Calculated properties

When monoclinic Mg₄CuIn in #15 is calculated with G0W0 from r2SCAN, the hot-electron lifetime at 2 eV (G0W0) is 9.5 fs, the single-shot GW inelastic MFP of excited electrons at 2 eV is 8.1 nm, the single-shot GW inelastic MFP of excited electrons at 5 eV is 1.67 nm, the G0W0 hole lifetime at 2 eV is 6.8 fs and the hole IMFP at 2 eV (G0W0) is 5.2 nm. When orthorhombic LaAgSi₂ in #63 is calculated with G0W0 from r2SCAN, the hot-electron lifetime at 2 eV (G0W0) is 16.3 fs, the single-shot GW inelastic MFP of excited electrons at 2 eV is 2.5 nm, the single-shot GW inelastic MFP of excited electrons at 5 eV is 0.7 nm, the G0W0 hole lifetime at 2 eV is 10.0 fs and the hole IMFP at 2 eV (G0W0) is 3.88 nm. When orthorhombic Y₃Ag in #62 is calculated with G0W0 from r2SCAN, the hot-electron lifetime at 2 eV (G0W0) is 2.95 fs, the single-shot GW inelastic MFP of excited electrons at 2 eV is 0.5 nm, the single-shot GW inelastic MFP of excited electrons at 5 eV is 0.2 nm, the G0W0 hole lifetime at 2 eV is 1.8 fs and the hole IMFP at 2 eV (G0W0) is 0.5 nm. We ran G0W0 from r2SCAN on cubic TiTa₃N₄ in #221 and found that its hot-electron lifetime at 2 eV (G0W0) is 3.6 fs, its single-shot GW inelastic MFP of excited electrons at 2 eV is 1.4 nm, its single-shot GW inelastic MFP of excited electrons at 5 eV is 1.0 nm, its G0W0 hole lifetime at 2 eV is 7.6 fs and its hole IMFP at 2 eV (G0W0) is 7.5 nm. We ran G0W0 from r2SCAN on Ba2Rh2Sn in Immm (start: r²SCAN) and found that its hot-electron lifetime at 2 eV (G0W0) is 5.4 fs, its single-shot GW inelastic MFP of excited electrons at 2 eV is 2.0 nm, its G0W0 hole lifetime at 2 eV is 2.6 fs, its hole IMFP at 2 eV (G0W0) is 0.4 nm and its single-shot GW inelastic MFP of excited electrons at 5 eV is 0.73 nm. We ran G0W0 from r2SCAN on orthorhombic Pt₂AuZn₄ in #65 and found that its hot-electron lifetime at 2 eV (G0W0) is 9.7 fs, its single-shot GW inelastic MFP of excited electrons at 2 eV is 9.6 nm, its single-shot GW inelastic MFP of excited electrons at 5 eV is 3.3 nm, its G0W0 hole lifetime at 2 eV is 13.3 fs and its hole IMFP at 2 eV (G0W0) is 5.7 nm. When rhombohedral SnAsSe₃ in #160 is calculated with G0W0 from r2SCAN, the hot-electron lifetime at 2 eV (G0W0) is 7.6 fs, the single-shot GW inelastic MFP of excited electrons at 2 eV is 3.0 nm, the single-shot GW inelastic MFP of excited electrons at 5 eV is 0.9 nm, the G0W0 hole lifetime at 2 eV is 5.7 fs and the hole IMFP at 2 eV (G0W0) is 2.5 nm. We ran G0W0 from r2SCAN on cubic HfZr₃C₄ in #221 and found that its hot-electron lifetime at 2 eV (G0W0) is 17.9 fs, its single-shot GW inelastic MFP of excited electrons at 2 eV is 17.0 nm, its single-shot GW inelastic MFP of excited electrons at 5 eV is 2.3 nm, its G0W0 hole lifetime at 2 eV is 14.2 fs and its hole IMFP at 2 eV (G0W0) is 6.8 nm. When tetragonal Pd₅InAl₂ in #139 is calculated with G0W0 from r2SCAN, the hot-electron lifetime at 2 eV (G0W0) is 10.4 fs, the single-shot GW inelastic MFP of excited electrons at 2 eV is 10.5 nm, the single-shot GW inelastic MFP of excited electrons at 5 eV is 2.6 nm, the G0W0 hole lifetime at 2 eV is 9.1 fs and the hole IMFP at 2 eV (G0W0) is 2.0 nm. When tetragonal ZrTa₃C₄ in #139 is calculated with G0W0 from r2SCAN, the hot-electron lifetime at 2 eV (G0W0) is 10.0 fs, the single-shot GW inelastic MFP of excited electrons at 2 eV is 7.2 nm, the single-shot GW inelastic MFP of excited electrons at 5 eV is 1.3 nm, the G0W0 hole lifetime at 2 eV is 15.5 fs and the hole IMFP at 2 eV (G0W0) is 11.7 nm. We ran G0W0 from r2SCAN on rhombohedral AgIn₃ in #166 and found that its hot-electron lifetime at 2 eV (G0W0) is 13.3 fs, its single-shot GW inelastic MFP of excited electrons at 2 eV is 17.6 nm, its single-shot GW inelastic MFP of excited electrons at 5 eV is 3.8 nm, its G0W0 hole lifetime at 2 eV is 9.8 fs and its hole IMFP at 2 eV (G0W0) is 10.1 nm. We ran G0W0 from r2SCAN on Sc5SbTe4 in I4/m and found that its hot-electron lifetime at 2 eV (G0W0) is 1.3 fs, its single-shot GW inelastic MFP of excited electrons at 2 eV is 0.46 nm, its single-shot GW inelastic MFP of excited electrons at 5 eV is 0.6 nm, its G0W0 hole lifetime at 2 eV is 9.6 fs and its hole IMFP at 2 eV (G0W0) is 3.9 nm. When 1T-palladium ditelluride is calculated with G0W0 from r2SCAN, the hot-electron lifetime at 2 eV (G0W0) is 4.4 fs, the single-shot GW inelastic MFP of excited electrons at 2 eV is 2.8 nm, the single-shot GW inelastic MFP of excited electrons at 5 eV is 2.5 nm, the G0W0 hole lifetime at 2 eV is 8.9 fs and the hole IMFP at 2 eV (G0W0) is 6.5 nm. When rhombohedral HfZrN₂ in #166 is calculated with G0W0 from r2SCAN, the hot-electron lifetime at 2 eV (G0W0) is 7.5 fs, the single-shot GW inelastic MFP of excited electrons at 2 eV is 6.6 nm, the single-shot GW inelastic MFP of excited electrons at 5 eV is 1.0 nm, the G0W0 hole lifetime at 2 eV is 5.8 fs and the hole IMFP at 2 eV (G0W0) is 5.6 nm. When hexagonal Ta₅Al₃C in #193 is calculated with G0W0 from r2SCAN, the hot-electron lifetime at 2 eV (G0W0) is 8.6 fs, the single-shot GW inelastic MFP of excited electrons at 2 eV is 2.7 nm, the single-shot GW inelastic MFP of excited electrons at 5 eV is 0.5 nm, the G0W0 hole lifetime at 2 eV is 8.3 fs and the hole IMFP at 2 eV (G0W0) is 1.4 nm. When hexagonal Ti₃Pb in #194 is calculated with G0W0 from r2SCAN, the hot-electron lifetime at 2 eV (G0W0) is 4.1 fs, the single-shot GW inelastic MFP of excited electrons at 2 eV is 0.5 nm, the single-shot GW inelastic MFP of excited electrons at 5 eV is 0.2 nm, the G0W0 hole lifetime at 2 eV is 3.8 fs and the hole IMFP at 2 eV (G0W0) is 0.6 nm. We ran G0W0 from r2SCAN on cubic AuBi₂ in #205 and found that its hot-electron lifetime at 2 eV (G0W0) is 9.2 fs, its single-shot GW inelastic MFP of excited electrons at 2 eV is 4.5 nm, its single-shot GW inelastic MFP of excited electrons at 5 eV is 1.3 nm, its G0W0 hole lifetime at 2 eV is 6.2 fs and its hole IMFP at 2 eV (G0W0) is 4.0 nm. When rhombohedral InSb₂Te₄ in #166 is calculated with G0W0 from r2SCAN, the hot-electron lifetime at 2 eV (G0W0) is 9.7 fs, the single-shot GW inelastic MFP of excited electrons at 2 eV is 6.3 nm, the single-shot GW inelastic MFP of excited electrons at 5 eV is 1.68 nm, the G0W0 hole lifetime at 2 eV is 8.5 fs and the hole IMFP at 2 eV (G0W0) is 4.7 nm. When SrRh2B2 in I4/mmm is calculated with G0W0 from r2SCAN, the hot-electron lifetime at 2 eV (G0W0) is 6.7 fs, the single-shot GW inelastic MFP of excited electrons at 2 eV is 3.6 nm, the single-shot GW inelastic MFP of excited electrons at 5 eV is 1.1 nm, the G0W0 hole lifetime at 2 eV is 11.5 fs and the hole IMFP at 2 eV (G0W0) is 4.0 nm. When tetragonal Sc₂PdAl in #123 is calculated with G0W0 from r2SCAN, the hot-electron lifetime at 2 eV (G0W0) is 4.1 fs, the single-shot GW inelastic MFP of excited electrons at 2 eV is 1.1 nm, the single-shot GW inelastic MFP of excited electrons at 5 eV is 0.4 nm, the G0W0 hole lifetime at 2 eV is 5.4 fs and the hole IMFP at 2 eV (G0W0) is 2.9 nm. We ran G0W0 from r2SCAN on ZrNiSi in Pnma and found that its hot-electron lifetime at 2 eV (G0W0) is 7.1 fs, its single-shot GW inelastic MFP of excited electrons at 2 eV is 2.3 nm, its single-shot GW inelastic MFP of excited electrons at 5 eV is 0.6 nm, its G0W0 hole lifetime at 2 eV is 5.8 fs and its hole IMFP at 2 eV (G0W0) is 0.6 nm. When monoclinic Rh₄Si₃As in #6 is calculated with G0W0 from r2SCAN, the hot-electron lifetime at 2 eV (G0W0) is 11.0 fs, the single-shot GW inelastic MFP of excited electrons at 2 eV is 5.2 nm, the single-shot GW inelastic MFP of excited electrons at 5 eV is 1.6 nm, the G0W0 hole lifetime at 2 eV is 7.0 fs and the hole IMFP at 2 eV (G0W0) is 1.5 nm. When Pd3Au2H in Imm2 is calculated with G0W0 from r2SCAN, the hot-electron lifetime at 2 eV (G0W0) is 11.5 fs, the single-shot GW inelastic MFP of excited electrons at 2 eV is 12.0 nm, the single-shot GW inelastic MFP of excited electrons at 5 eV is 2.2 nm, the G0W0 hole lifetime at 2 eV is 2.3 fs and the hole IMFP at 2 eV (G0W0) is 0.5 nm. We ran G0W0 from r2SCAN on hexagonal HfGe₂ (hafnium digermanide) in #180 (start: r²SCAN) and found that its hot-electron lifetime at 2 eV (G0W0) is 12.6 fs, its single-shot GW inelastic MFP of excited electrons at 2 eV is 7.6 nm, its G0W0 hole lifetime at 2 eV is 6.7 fs, its hole IMFP at 2 eV (G0W0) is 2.9 nm and its single-shot GW inelastic MFP of excited electrons at 5 eV is 1.0 nm.